{"formula": "NiAsO4", "sg": "I41md", "xc": "DFT-PBEsol", "remark": "doubtful: the cell is unstable against strain in DFT", "single-crystal elastic constant C11 [GPa]": 380.6, "single-crystal elastic constant C12 [GPa]": 3.99, "single-crystal elastic constant C13 [GPa]": 169.8, "single-crystal elastic constant C33 [GPa]": 488.7, "single-crystal elastic constant C44 [GPa]": 121.2}
{"formula": "Ag4CuS2 (silver copper sulfide)", "sg": "R-3m", "xc": "PET-OMat-S (machine-learned potential)", "single-crystal elastic constant C11 [GPa]": 69.13, "single-crystal elastic constant C12 [GPa]": 90.97, "single-crystal elastic constant C13 [GPa]": 33.00, "single-crystal elastic constant C33 [GPa]": 69.19, "single-crystal elastic constant C44 [GPa]": 4.84}